Computed values

We ran HSE06 on Y4NiO7 (C2/m) and found that its computed E_g^dir is 3.13 eV and its computed electronic band gap E_g with SOC included is 2.97 eV.
When the (111) surface of YSnGe (Cmcm) is calculated with r²SCAN, the E_surf is 0.8 J/m2.
When Fe2CrV3O12 (#2) is calculated with r²SCAN+U, the theoretical density is 3.67 g/cc and the energy relative to competing phases is 2 meV atom⁻¹.
When Zr9Pb2Sn2C6 (100) (#12) is calculated with r²SCAN, the E_surf is 0.4 J/m2.
When Sr5Ge2Te2 (#64) (elements: metals) is calculated with r²SCAN, the formation energy of the most stable exchange antisite pair is 1.91 eV.
When Hf5Sn2N4 (#187) is calculated with r²SCAN, the V/N is 15 A^3/atom.
When Re3Si (#86) is calculated with r²SCAN, the theoretical density is 17.29 g/cc, the cohesive energy E_c is 6.93 eV atom⁻¹ and the DOS at E_F is 0.55 per eV per atom.
When LiPtRhO4 (#11) is calculated with r²SCAN, the total magnetic moment per atom is 0.0 μ_B/atom.
When Al2Cr2Te5 (#194) is calculated with r²SCAN+rVV10, the computed band-gap energy is 0.0 eV.
We ran r²SCAN+rVV10 on BaTiSe3 (barium titanium selenide) (#62) and found that its V/N is 26 A^3/atom.
When PbGe3O8 (#164) is calculated with r²SCAN+rVV10, the bulk modulus K is 174 GPa.
We ran HSE06 on SC16 gallium arsenide (#205) and found that its computed band-gap energy is 0.0 eV. When GaAs (cubic, F-43m) is measured, the band gap is 1.42 eV (direct).